DFT results

| formula | symmetry | system | functional | remark | result | observed |
|---|---|---|---|---|---|---|
| MgFeV(P2O7)2 | P1, #1 | - | r2SCAN+U | - | r.m.s. amplitude of vibration of vanadium parallel to the a axis at 298 K 0.067 Å; V rms displacement from equilibrium along b, ⟨u_b²⟩^(1/2), at 298 K 0.074 Å; root-mean-square displacement of vanadium along the c axis at 298 K 0.070 Å; r.m.s. amplitude of vibration of phosphorus parallel to the a axis at 298 K 0.071 Å; P rms displacement from equilibrium along b, ⟨u_b²⟩^(1/2), at 298 K 0.073 Å; root-mean-square displacement of phosphorus along the c axis at 298 K 0.075 Å | - |
| BaHfGe2O7 | C2, #5 | - | DFT-r2SCAN | signs depend on the cell's orientation | piezoelectric stress constant (e34) -0.12 C m⁻²; piezoelectric stress constant (e36) -0.33 C m⁻² | - |
| PdCrO4 | Cmmm, #65 | - | DFT-HSE06 | - | high-frequency dielectric constant ε_∞ 9.95; index of refraction (n) 3.15; linear birefringence 0.254; electronic zero-frequency reflectivity R(0) 0.269; electronic polarisability 10.7 Å³ per formula unit | - |
| Cs2CdCr4O14·2H2O | P-1, #2 | - | DFT-r2SCAN | - | Fröhlich polaron coupling constant for holes 10.5; mean energy of the longitudinal polar phonons 31 meV | - |
| HfAg | P4/nmm | - | PBEsol+SOC | - | intrinsic resistivity at 300 K 15.0 μΩ cm | - |
| CaLaMnMoO6 | Pc, #7 | - | r2SCAN+U | - | averaged Ca self-IFC 106 N/m; averaged La self-IFC 182 N/m; averaged Mn self-IFC 147 N/m; averaged Mo self-IFC 473 N/m; averaged O self-IFC 164 N/m | - |
| vacancy-ordered double perovskite Rb2TeBr6 | Fm-3m | electrons | HSE06+SOC | - | Seebeck coefficient (1e+18 cm⁻³ doping, 600 K) -587 μV K⁻¹; Seebeck coefficient (1e+19 cm⁻³ doping, 600 K) -390 μV K⁻¹; Seebeck coefficient (1e+20 cm⁻³ doping, 600 K) -201 μV K⁻¹; Seebeck coefficient (1e+21 cm⁻³ doping, 600 K) -58 μV K⁻¹ | - |
| ω-Zr | - | calculated at 300 K | DFT-r2SCAN | metallic, and in good metals electrons carry most of the heat; the lattice part leaves out scattering by electrons, so may be too high | Wiedemann–Franz electronic thermal conductivity at 300 K 18 W/(m·K); a-axis phonon thermal conductivity κ_ph 8.2 W/(m·K); LTC along the b-axis 8.2 W/(m·K); lattice thermal conductivity along the c axis 18 W/(m·K) | Zr (P63/mmc): thermal conductivity 22 W/(m K) (273 K); Zr (hexagonal, P63/mmc): thermal conductivity 22.7 W/(m K) (298 K) |
| Tl2SiF6 | Fm-3m | - | DFT-r2SCAN | - | vib. free energy (50 K) 52 meV per atom; vib. free energy (100 K) 46 meV per atom; vib. free energy (200 K) 26 meV per atom; vib. free energy (298 K) -3 meV per atom; vib. free energy (600 K) -130 meV per atom; vib. free energy (1000 K) -354 meV per atom | - |
| B2 YTl | - | - | DFT-r2SCAN | - | electron-phonon coupling parameter λ_ep 0.34; percentage of the electron-phonon coupling constant λ from the three lowest branches 65 %; superconducting T_c 0.00 K; anisotropic T_c 0.28 K; electronic heat capacity coefficient renormalised by electron-phonon coupling 4.2 mJ/(K² mol of formula units); total DOS at the Fermi level (both spins) 0.67 per eV per atom | - |
| Ba2Sr2P2O | I4/mmm, #139 | - | r2SCAN+rVV10 | - | Ba RMS displacement per axis at 298 K 0.122 Å; Sr RMS displacement per axis at 298 K 0.112 Å; P RMS displacement per axis at 298 K 0.103 Å; O RMS displacement per axis at 298 K 0.110 Å | - |
| SrLaPSe | R3m, #160 | - | r2SCAN and r2SCAN+rVV10 | signs depend on the cell's orientation | ionic Pockels coefficient r51 -1.89 pm/V; ionic Pockels coefficient r33 -1.95 pm/V; ionic Pockels coefficient r13 -1.74 pm/V; ionic Pockels coefficient r22 0.14 pm/V | - |
| ZnMn4O8 | R-3m, #166 | - | r2SCAN+U | - | Zn RMS displacement per axis at 0 K 0.045 Å; Mn RMS displacement per axis at 0 K 0.039 Å; O RMS displacement per axis at 0 K 0.052 Å | - |
| γ-Zn3(PO4)2 | - | - | DFT-r2SCAN | - | static dielectric constant ε_0 10.1 | - |
| cubic Ba2BiTaO6 | Fm-3m | - | DFT-r2SCAN | has imaginary modes | lowest phonon frequency ω_min (imaginary shown as negative) -127 cm⁻¹; largest phonon frequency in the Brillouin zone 809 cm⁻¹ | - |
| La2Se3 | P21/m | at 600 K | r2SCAN+rVV10 | - | intragrain lattice thermal conductivity along a for a grain size of 100 nm 0.96 W/(m·K); lattice thermal conductivity along the b axis within a single 100 nm grain 1.3 W/(m·K); grain-interior phonon thermal conductivity parallel to c at 100 nm grain size 0.80 W/(m·K) | - |
| C2H6ClCuSe | P21/c | - | r2SCAN+rVV10 | - | average Cu vibrational frequency ω_av 115 cm⁻¹; average C vibrational frequency ω_av 642 cm⁻¹; average H vibrational frequency ω_av 1615 cm⁻¹; average Se vibrational frequency ω_av 178 cm⁻¹; average Cl vibrational frequency ω_av 147 cm⁻¹ | - |
| Sm2O2Te | I4/mmm, #139 | - | DFT-r2SCAN | - | averaged Sm self-IFC 201 N/m; averaged O self-IFC 175 N/m; averaged Te self-IFC 58 N/m | - |
| K2Na2CeO4 | C2/m, #12 | - | DFT-r2SCAN | - | average K vibrational frequency ω_av 139 cm⁻¹; average Na vibrational frequency ω_av 228 cm⁻¹; average Ce vibrational frequency ω_av 157 cm⁻¹; average O vibrational frequency ω_av 319 cm⁻¹ | - |
| AgMg2InSe4 | Cm, #8 | - | r2SCAN+rVV10 and r2SCAN | - | second-order elastic constant C46 -0.1 GPa | - |
| ordered Ba0.5Sr0.5Hf0.5Zr0.5O3 | P21, #4 | - | DFT-r2SCAN | - | largest phonon frequency in the Brillouin zone 810 cm⁻¹; centroid of the phonon DOS 288 cm⁻¹; Debye temp. (from avg. phonon frequency) 552 K; largest phonon band gap 90 cm⁻¹; zero-point vibrational energy (ZPVE) 53.5 meV per atom; c_v at 298 K 0.350 J g⁻¹ K⁻¹ | - |
| SrMg2MoN4 | Pmn21, #31 | - | DFT-r2SCAN | - | c_v at 298 K 0.514 J g⁻¹ K⁻¹ | - |
| CdUO4 | Cmmm, #65 | mobile electrons | HSE06+SOC | - | Seebeck coefficient (1e+18 cm⁻³ doping, 600 K) -845 μV K⁻¹; Seebeck coefficient (1e+19 cm⁻³ doping, 600 K) -647 μV K⁻¹; Seebeck coefficient (1e+20 cm⁻³ doping, 600 K) -449 μV K⁻¹; Seebeck coefficient (1e+21 cm⁻³ doping, 600 K) -249 μV K⁻¹ | - |
| KTlO | C2/m, #12 | - | r2SCAN+rVV10 | without LO-TO splitting | highest Γ-point phonon frequency 376 cm⁻¹ | - |
| Pb5Zr3Ti2O15 | R3m | - | DFT-r2SCAN | - | NLO coefficient d_powder 8.10 pm/V; largest second-harmonic generation d coefficient for all-parallel polarisations 12.5 pm/V; Miller's ratio 0.068 pm/V | - |
| NaMnF4 | P21/c, #14 | - | r2SCAN+U | - | r.m.s. amplitude of vibration of sodium parallel to the a axis at 298 K 0.132 Å; Na rms displacement from equilibrium along b, ⟨u_b²⟩^(1/2), at 298 K 0.132 Å; root-mean-square displacement of sodium along the c axis at 298 K 0.130 Å; r.m.s. amplitude of vibration of manganese parallel to the a axis at 298 K 0.097 Å; Mn rms displacement from equilibrium along b, ⟨u_b²⟩^(1/2), at 298 K 0.090 Å; root-mean-square displacement of manganese along the c axis at 298 K 0.086 Å | - |
| HfZrTiPd4As4 | Pm, #6 | - | r2SCAN+SOC | The undoped crystal's own electrons and holes change the coefficient by 10 μV/K or more up to 10²⁰ per cm³ at 300 K, up to 10²¹ at 600 K and up to 10²¹ at 900 K, and the second set's often at heavier doping and lower temperature too. Those values hang on the overlap, and on giving electrons and holes the same relaxation time. r2SCAN can close a real gap. HSE06 gives these bands no gap | electrical conductivity per relaxation time σ/τ of the undoped material at 300 K 13 ×10¹⁸ per Ω m s; electrical conductivity per relaxation time σ/τ of the undoped material at 600 K 16 ×10¹⁸ per Ω m s; electrical conductivity per relaxation time σ/τ of the undoped material at 900 K 20 ×10¹⁸ per Ω m s | - |
| oxide argyrodite Li6O(PO4)Br | - | - | DFT-r2SCAN | - | Li RMS displacement per axis at 0 K 0.093 Å; P RMS displacement per axis at 0 K 0.041 Å; O RMS displacement per axis at 0 K 0.057 Å; Br RMS displacement per axis at 0 K 0.049 Å | - |
| W6PCl17 | C2, #5 | calculated at 300 K | r2SCAN+U+rVV10 | - | a-axis phonon thermal conductivity κ_ph 0.75 W/(m·K); LTC along the b-axis 0.50 W/(m·K); lattice thermal conductivity along the c axis 1.1 W/(m·K) | - |
| Zr2ON2 | P1, #1 | p-type transport | HSE06+SOC | - | maximum S²σ/τ at 300 K 7.6 ×10¹⁰ W/(m K² s); maximum S²σ/τ at 600 K 13 ×10¹⁰ W/(m K² s); maximum S²σ/τ at 900 K 15 ×10¹⁰ W/(m K² s) | - |
| Fe15Co | Pm-3m, #221 | - | DFT-PBEsol | - | spin-resolved plasma frequency (majority channel) 4.1 eV; majority-spin density of states at the Fermi level 0.71 per eV per atom; EPC constant λ (majority spin) 0.31; transport e-ph coupling strength of majority-spin electrons 0.32; Drude plasma energy ħω_p in the minority-spin channel 3.4 eV; Fermi-level DOS of minority-spin electrons 0.26 per eV per atom | - |
| CsLiSO3·2H2O | Cm, #8 | - | DFT-r2SCAN | signs depend on the cell's orientation | Pockels tensor component r13 0.71 pm/V; Pockels tensor component r51 0.59 pm/V; Pockels tensor component r31 0.36 pm/V; Pockels tensor component r53 0.26 pm/V | - |